Simulation summary

As₂Se₃ (amorphous), reaction As-As + HCl → As-Cl + H-As of one molecule with one As-As bond, at one 2.53 Å bond picked for a low product, with the attacked As bonded to 2 Se and 1 As, and the leaving As to 1 Se and 2 As at angles of 85° and 95° to the bond by r2SCAN+rVV10 (remark: not checked against measurements; a learned potential made the glass) -> energy of the molecule beside the bond before it reacts (relative to the free gas and the empty glass) 0.03 eV
free-standing h-BN monolayer with one B vacancy and one Si atom on its surface, saddle-point configuration for penetration by RPBE-D3(0) on r2SCAN+rVV10 geometries -> net spin moment 1 μB
hydroxyl-covered β-Ga₂O₃(010) slab with 5.8 terminal and 5.8 bridging OH per nm² of surface, C atom (in C5H7O2; bonded to 3 H and C; 2.8 Å above the adsorbate-free surface's top heavy atom) of reacted acetylacetone (enol) (split into C5H7O2 (on Ga) and H (on O)), areal coverage of 0.73 per square nanometer by r2SCAN ΔSCF on r2SCAN+rVV10 geometries (remark: its lab check passed, but had no case like this; other products may be lower) -> core-level C 1s binding energy (from the vacuum level of the adsorbate-free surface, calibrated to one measured line) 290.64 eV
orthorhombic TiSi (titanium monosilicide) in Pnma, calcium at the titanium position, Δμi ≤ 0 and vacancy E_f ≥ 0 as the only bounds on the rich limits, no limits from other compounds by r²SCAN (remark: not checked against measurements) -> solution energy (Ti-rich, Ca from bulk Ca) 2.50 eV, solution energy (Si-rich, Ca from bulk Ca) 0.89 eV
slab model of the tetragonal HfO₂ (112) surface (P42/nmc, free-standing, 8 cation layers), 3 oxygen per 36 Å² of each face exchanged for 2 fluorine apiece, indices for lattice parameters 3.6, 3.6 and 5.2 Å by r2SCAN+rVV10 (remark: not checked against measurements; it may have no barrier to the lower form; only metastable) -> effective coordination number in cation layer 1 (counted from the face with the higher vacuum level) 5.9, effective coordination number in cation layer 2 (counted from the face with the higher vacuum level) 6.8, effective coordination number in cation layer 3 (counted from the face with the higher vacuum level) 7.2, effective coordination number in cation layer 4 (counted from the face with the higher vacuum level) 6.5, effective coordination number in cation layer 5 (counted from the face with the higher vacuum level) 6.8, effective coordination number in cation layer 6 (counted from the face with the higher vacuum level) 7.2
bare Mo(110), C atom (bonded to 3 H and N; one of 8 alike) of intact adsorbed Hf(NMe2)4, coverage 0.89 per nm² by PBEsol ΔSCF on r2SCAN+rVV10 geometries (remark: not checked against measurements; the hole is probably overscreened in this small cell; a charge-transfer final state, so the main line may lie higher) -> core-level C 1s binding-energy shift (relative to C bonded to 3 H and N in gaseous Hf(NMe2)4, a mean over 8 such atoms, after adding the adsorbate-free surface's work function) 0.28 eV
amorphous In-Ga oxide (In:Ga = 1:5), H atom (neighbours Ga at 1.60 Å (which has 4 O), Ga at 1.94 Å (4 O); nearest O at 2.30 and 2.37 Å) at an O vacancy with one H 4.1 Å away (charge +1; as H on metal; the missing O was bonded to 3 Ga; the metals nearest to the vacant site are Ga at 2.2 Å, Ga at 2.6 Å, Ga at 2.9 Å, Ga at 3.1 Å and Ga at 3.1 Å) by HSE06 on r2SCAN geometries (remark: such values missed their lab check, which had only other elements; a learned potential made the glass) -> quadrupole coupling C_Q of ²H 0.060 MHz, field-gradient asymmetry η 0.68
aqueous Zr-O scission with F⁻ as the etching species (Zr(OH)₃-OZr(OH)₃ cluster for ZrO₂), 3 additional explicit water molecules, 1 M etchant, pathway in which the metal first binds the incoming group by ωB97M-V/SMD//B3LYP-D4 (remark: this method missed its lab check; the metal has fewer neighbors than in many solids, so may react far more easily than its film; the metal may hold too few waters; ωB97M-V's barriers on metals are below measured ones; forms with a further bridge, which can be much lower, were left out) -> gas-phase electronic part of the Gibbs energy barrier at 25 °C 46.5 kJ/mol, continuum solvation part of the Gibbs energy barrier at 25 °C -1.3 kJ/mol, zero-point part of the Gibbs energy barrier at 25 °C 4.2 kJ/mol, thermal enthalpy part of the Gibbs energy barrier at 25 °C -4.4 kJ/mol, entropic (-TΔS) part of the Gibbs energy barrier at 25 °C 8.6 kJ/mol
HfO₂ (polar orthorhombic, No. 29) doped with Sr and Ta on 3.12% and 6.25% of the cation sites respectively, fully relaxed, single Hf₂₉Ta₂SrO₆₄ SQS by HSE -> mean static permittivity (at fixed strain) 21.8, static permittivity along the long axis a (at fixed strain) 19.2, static permittivity along b (at fixed strain) 24.0, static permittivity along the polar axis c (at fixed strain) 22.2
a-InZnO (In:Zn = 1:2), O atom (neighbours Zn at 1.92 Å (which has 4 O), Zn at 1.93 Å (4 O), In at 2.08 Å (6 O)), defect-free, melt-quenched sample 4 by r²SCAN (remark: not checked against measurements; a learned potential made the glass) -> initial-state O 1s binding-energy shift (relative to its element's mean in the defect-free film) -0.52 eV
HfZrO4 in Pc, Ga on Hf's site next to a vacancy of O, polar orthorhombic phase, Hf and Zr in alternate (001) planes, charge 0, spin 1/2, on the O site with 2 Hf and 1 Zr at a mean 2.11 Å, about C1 symmetry, nucleus: O with 1 Ga at 2.06 Å, 2 Zr at 2.14 to 2.28 Å and 1 Hf at 2.21 Å, 2.06 Å from the atom with the most spin by HSE (remark: this charge is never the stable one) -> isotropic ¹⁷O hyperfine coupling a -44.9 MHz, axial ¹⁷O hyperfine coupling b (A∥ = a + 2b) -6.22 MHz, quadrupole coupling eQVzz/h of ¹⁷O -1.72 MHz, field-gradient asymmetry η 0.72, net spin on the atom (in its Voronoi cell) 0.046 electrons, net s spin on the atom (in its PAW sphere) 0.005 electrons
unmodified copper (110), ordered monolayer of the carboxylic acid C11H5F17O2 (R-COOH → RCOO* + ½ H2, R = 1H,1H,2H,2H-perfluorodecyl) by rev-vdW-DF2 (remark: not checked against measurements; a thicker slab binds a little more weakly; a small difference, which magnifies errors) -> reaction energy per added molecule (on going from 2.79 to 3.19 per nm², negative if favourable) -1.4 eV, reaction energy per added molecule (on going from 3.19 to 3.72 per nm², negative if favourable) -1.7 eV